r2SCAN with half a core hole gives an O atom (neighbours Ga at 1.84 Å (which has 5 O), Ga at 1.90 Å (5 O), In at 2.12 Å (6 O)) in amorphous indium-gallium oxide (1:2 In:Ga) (melt-quench model no. 4, without defects, 1 eV smearing, energy calibration from the experimental ZnO peak position) (remark: such values missed their lab check; a learned potential made the glass) an O K-edge absorption threshold (taken at a cross-section of 0.25 Mb) of 532.24 eV, an intensity-weighted mean energy of the O K-edge absorption (528–548 eV) of 539.42 eV, a position of the 1st of 2 absorption peaks at the O K edge of 535.1 eV and an O K-edge absorption peak energy (2nd of 2 peaks) of 540.6 eV. r2SCAN with a full core hole gives an O atom (of a hydroxyl; neighbours Ga at 1.93 Å (which has 5 O), In at 2.30 Å (6 O); H at 0.967 Å; 0.97 Å from the defect) at interstitial H (charge +1; as a hydroxyl; nearest metals Ga at 2.4 Å, In at 2.8 Å, Ga at 2.8 Å, Ga at 3.0 Å and In at 3.1 Å) in amorphous In-Ga-Zn oxide (In:Ga:Zn = 1:4:1) (1 eV broadening, energy scale calibrated to ZnO's measured peak) (remark: such values missed their lab check; a learned potential made the glass) an O K-edge absorption threshold (taken at a cross-section of 0.25 Mb) of 533.55 eV, an intensity-weighted mean energy of the O K-edge absorption (528–548 eV) of 539.16 eV, a position of the 1st of 4 absorption peaks at the O K edge of 535.1 eV, an O K-edge absorption peak energy (2nd of 4 peaks) of 538.5 eV, an O K-edge XANES peak position (peak 3 of 4) of 540.2 eV and a position of the 4th of 4 absorption peaks at the O K edge of 546.1 eV. r2SCAN with a full core hole gives an O atom (neighbours In at 2.04 Å (which has 5 O), In at 2.16 Å (5 O), In at 2.17 Å (5 O)) in amorphous indium-zinc oxide (2:1 In:Zn) (melt-quench model no. 7, without defects, 1 eV smearing, energy calibration from the experimental ZnO peak position) (remark: such values missed their lab check; a learned potential made the glass) an O K-edge absorption threshold (taken at a cross-section of 0.25 Mb) of 531.30 eV, an intensity-weighted mean energy of the O K-edge absorption (528–548 eV) of 538.16 eV, a position of the 1st of 3 absorption peaks at the O K edge of 532.9 eV, an O K-edge absorption peak energy (2nd of 3 peaks) of 537.5 eV and an O K-edge XANES peak position (peak 3 of 3) of 544.4 eV. r2SCAN with a full core hole predicts that an O atom (neighbours Zn at 2.08 Å (which has 4 O), In at 2.08 Å (5 O), In at 2.12 Å (4 O), Ga at 2.12 Å (5 O)) in amorphous InGaZnO4 with a low mass density of 4.75 g cm⁻³ (melt-quench model no. 6, without defects, 1 eV smearing, energy calibration from the experimental ZnO peak position) (remark: such values missed their lab check; a learned potential made the glass) has an O K-edge absorption threshold (taken at a cross-section of 0.25 Mb) of 531.45 eV, an intensity-weighted mean energy of the O K-edge absorption (528–548 eV) of 538.46 eV, a position of the 1st of 4 absorption peaks at the O K edge of 535.5 eV, an O K-edge absorption peak energy (2nd of 4 peaks) of 538.0 eV, an O K-edge XANES peak position (peak 3 of 4) of 543.1 eV and a position of the 4th of 4 absorption peaks at the O K edge of 546.4 eV. LAK with a full core hole on r2SCAN geometries predicts that an O atom (neighbours Ga at 1.84 Å (which has 4 O), Ga at 1.91 Å (5 O), In at 2.22 Å (5 O); 2.49 Å from the defect) at an O vacancy (charge 0; the missing O was bonded to 1 In and 2 Ga; nearest metals Ga at 1.5 Å, In at 1.9 Å, Ga at 2.4 Å, Ga at 3.3 Å and Ga at 3.7 Å) in amorphous In-Ga-Zn oxide (In:Ga:Zn = 2:3:1) (1 eV broadening, energy scale calibrated to ZnO's measured peak) (remark: such values missed their lab check; a learned potential made the glass) has an O K-edge absorption threshold (taken at a cross-section of 0.25 Mb) of 531.94 eV, an intensity-weighted mean energy of the O K-edge absorption (528–548 eV) of 538.48 eV, a position of the 1st of 3 absorption peaks at the O K edge of 533.5 eV, an O K-edge absorption peak energy (2nd of 3 peaks) of 535.9 eV and an O K-edge XANES peak position (peak 3 of 3) of 539.3 eV. r2SCAN with half a core hole predicts that an O atom (neighbours Zn at 1.85 Å (which has 3 O), Ga at 1.85 Å (4 O), Zn at 2.00 Å (4 O), Zn at 2.40 Å (4 O); 3.93 Å from the defect) at an O vacancy (charge +2; the missing O was bonded to 1 In and 3 Zn; nearest metals Zn at 2.2 Å, In at 2.3 Å, Zn at 2.3 Å, Zn at 2.9 Å and Zn at 3.7 Å) in amorphous In-Ga-Zn oxide (In:Ga:Zn = 5:1:6) (1 eV broadening, energy scale calibrated to ZnO's measured peak) (remark: such values missed their lab check; a learned potential made the glass; includes a lasting rearrangement of the glass) has an O K-edge absorption threshold (taken at a cross-section of 0.25 Mb) of 532.18 eV, an intensity-weighted mean energy of the O K-edge absorption (528–548 eV) of 538.89 eV, a position of the 1st of 3 absorption peaks at the O K edge of 535.0 eV, an O K-edge absorption peak energy (2nd of 3 peaks) of 538.0 eV and an O K-edge XANES peak position (peak 3 of 3) of 544.7 eV. LAK with a full core hole on r2SCAN geometries predicts that an O atom (neighbours Ga at 1.85 Å (which has 4 O), Ga at 1.92 Å (4 O), Ga at 1.99 Å (4 O); 2.22 Å from the defect) at an O vacancy (charge +2; the missing O was bonded to 4 Ga; nearest metals Ga at 1.9 Å, Ga at 2.1 Å, Ga at 2.2 Å, Ga at 2.4 Å and Ga at 3.6 Å) in amorphous gallium-zinc oxide (5:1 Ga:Zn) (1 eV smearing, energy calibration from the experimental ZnO peak position) (remark: such values missed their lab check; a learned potential made the glass) has an O K-edge absorption threshold (taken at a cross-section of 0.25 Mb) of 532.65 eV, an intensity-weighted mean energy of the O K-edge absorption (528–548 eV) of 538.53 eV, a position of the 1st of 2 absorption peaks at the O K edge of 533.9 eV and an O K-edge absorption peak energy (2nd of 2 peaks) of 537.5 eV. r2SCAN with a full core hole gives an O atom (neighbours Zn at 1.96 Å (which has 4 O), Zn at 1.96 Å (4 O), Zn at 2.00 Å (4 O), Zn at 2.08 Å (5 O)) in amorphous indium-zinc oxide (1:5 In:Zn) (melt-quench model no. 5, without defects, 1 eV smearing, energy calibration from the experimental ZnO peak position) (remark: such values missed their lab check; a learned potential made the glass) an O K-edge absorption threshold (taken at a cross-section of 0.25 Mb) of 532.17 eV, an intensity-weighted mean energy of the O K-edge absorption (528–548 eV) of 538.48 eV, a position of the 1st of 2 absorption peaks at the O K edge of 535.2 eV and an O K-edge absorption peak energy (2nd of 2 peaks) of 543.1 eV. LAK with a full core hole on r2SCAN geometries predicts that an O atom (neighbours Ga at 1.86 Å (which has 5 O), Ga at 1.89 Å (5 O), In at 2.11 Å (6 O)) in amorphous In-Ga oxide (In:Ga = 1:5) (defect-free, quenched sample 4, 1 eV broadening, energy scale calibrated to ZnO's measured peak) (remark: such values missed their lab check; a learned potential made the glass) has an O K-edge absorption threshold (taken at a cross-section of 0.25 Mb) of 532.27 eV, an intensity-weighted mean energy of the O K-edge absorption (528–548 eV) of 539.26 eV, a position of the 1st of 2 absorption peaks at the O K edge of 534.5 eV and an O K-edge absorption peak energy (2nd of 2 peaks) of 540.6 eV. r2SCAN with a full core hole gives an O atom (neighbours Ga at 1.87 Å (which has 4 O), Ga at 1.95 Å (5 O), Zn at 1.96 Å (4 O)) in amorphous In-Ga-Zn-O (In:Ga:Zn = 1:3:2) (melt-quench model no. 6, without defects, 1 eV smearing, energy calibration from the experimental ZnO peak position) (remark: such values missed their lab check; a learned potential made the glass) an O K-edge absorption threshold (taken at a cross-section of 0.25 Mb) of 532.33 eV, an intensity-weighted mean energy of the O K-edge absorption (528–548 eV) of 538.37 eV, a position of the 1st of 3 absorption peaks at the O K edge of 534.9 eV, an O K-edge absorption peak energy (2nd of 3 peaks) of 537.0 eV and an O K-edge XANES peak position (peak 3 of 3) of 539.6 eV. r2SCAN with half a core hole gives the O atom (of those within 4 Å) whose 1s level changes most at an O vacancy (charge 0) in amorphous gallium-zinc oxide (2:1 Ga:Zn) (remark: such values missed their lab check; a learned potential made the glass; some sites include a lasting rearrangement of the glass) a mean O K-edge onset energy of the 3 sites coordinated by 1 Ga and 3 Zn (at a cross section of 0.25 Mb, 1 eV broadening, aligned to the experimental ZnO peak) of 532.09 eV, a spectral center of mass of the oxygen K-edge XAS within 528–548 eV, after 1 eV broadening and alignment to the measured ZnO peak, mean over 32 sites of 539.10 eV, a normalized first moment of the O K-edge XAS over 528–548 eV (1 eV broadening, energy axis aligned to the experimental ZnO peak, lowest of 32 sites) of 538.56 eV, an O K-edge absorption centroid (528–548 eV, 1 eV broadening, calibrated to the measured ZnO peak, maximum over 32 sites) of 539.72 eV, a 1σ width of the distribution of O K-edge spectral centroids over 32 absorbing sites of 0.26 eV and an O K-edge XAS centroid (528–548 eV, 1 eV broadening, calibrated to the measured ZnO peak), averaged over the 11 sites bonded to 2 Ga and 1 Zn of 539.14 eV. r2SCAN with half a core hole gives an O atom (neighbours In at 2.15 Å (which has 5 O), In at 2.22 Å (6 O), In at 2.23 Å (5 O), In at 2.33 Å (6 O)) in In2O3 with an amorphous structure (melt-quench model no. 5, without defects, 1 eV smearing, energy calibration from the experimental ZnO peak position) (remark: such values missed their lab check; a learned potential made the glass) an O K-edge absorption threshold (taken at a cross-section of 0.25 Mb) of 531.42 eV, an intensity-weighted mean energy of the O K-edge absorption (528–548 eV) of 537.83 eV, a position of the 1st of 4 absorption peaks at the O K edge of 533.7 eV, an O K-edge absorption peak energy (2nd of 4 peaks) of 535.5 eV, an O K-edge XANES peak position (peak 3 of 4) of 537.7 eV and a position of the 4th of 4 absorption peaks at the O K edge of 540.5 eV. r2SCAN with half a core hole gives an O atom (neighbours Zn at 1.92 Å (which has 4 O), In at 2.03 Å (5 O), In at 2.08 Å (6 O)) in amorphous indium-zinc oxide (1:2 In:Zn) (melt-quench model no. 2, without defects, 1 eV smearing, energy calibration from the experimental ZnO peak position) (remark: such values missed their lab check; a learned potential made the glass) an O K-edge absorption threshold (taken at a cross-section of 0.25 Mb) of 531.14 eV, an intensity-weighted mean energy of the O K-edge absorption (528–548 eV) of 538.61 eV, a position of the 1st of 3 absorption peaks at the O K edge of 533.1 eV, an O K-edge absorption peak energy (2nd of 3 peaks) of 536.8 eV and an O K-edge XANES peak position (peak 3 of 3) of 539.9 eV. LAK with a full core hole on r2SCAN geometries predicts that an O atom (neighbours Ga at 1.81 Å (which has 4 O), In at 2.08 Å (6 O)) in amorphous In-Ga-Zn oxide (In:Ga:Zn = 2:1:1) (defect-free, quenched sample 8, 1 eV broadening, energy scale calibrated to ZnO's measured peak) (remark: such values missed their lab check; a learned potential made the glass) has an O K-edge absorption threshold (taken at a cross-section of 0.25 Mb) of 531.30 eV, an intensity-weighted mean energy of the O K-edge absorption (528–548 eV) of 538.39 eV, a position of the 1st of 3 absorption peaks at the O K edge of 532.9 eV, an O K-edge absorption peak energy (2nd of 3 peaks) of 537.4 eV and an O K-edge XANES peak position (peak 3 of 3) of 546.1 eV. r2SCAN with half a core hole predicts that the mean spectrum of 8 random O atoms in amorphous In-Ga oxide (In:Ga = 2:1) (defect-free, quenched sample 3, 1 eV broadening, energy scale calibrated to ZnO's measured peak) (remark: such values missed their lab check; a learned potential made the glass) has an O K-edge absorption threshold (taken at a cross-section of 0.25 Mb) of 531.38 eV, an intensity-weighted mean energy of the O K-edge absorption (528–548 eV) of 538.53 eV, a position of the 1st of 3 absorption peaks at the O K edge of 533.2 eV, an O K-edge absorption peak energy (2nd of 3 peaks) of 536.3 eV and an O K-edge XANES peak position (peak 3 of 3) of 539.1 eV. r2SCAN with a full core hole predicts that an O atom (neighbours Ga at 1.87 Å (which has 4 O), Ga at 1.89 Å (4 O), Zn at 2.08 Å (4 O), Zn at 2.10 Å (4 O)) in amorphous gallium-zinc oxide (1:2 Ga:Zn) (melt-quench model no. 7, without defects, 1 eV smearing, energy calibration from the experimental ZnO peak position) (remark: such values missed their lab check; a learned potential made the glass) has an O K-edge absorption threshold (taken at a cross-section of 0.25 Mb) of 533.12 eV, an intensity-weighted mean energy of the O K-edge absorption (528–548 eV) of 538.70 eV, a position of the 1st of 3 absorption peaks at the O K edge of 535.4 eV, an O K-edge absorption peak energy (2nd of 3 peaks) of 537.0 eV and an O K-edge XANES peak position (peak 3 of 3) of 545.3 eV.